Simulation summary

PBEsol run on Si: silicon with 2 B added and 1 Si removed, structure 86a563 finished: energy relative to the starting structure = -0.47 eV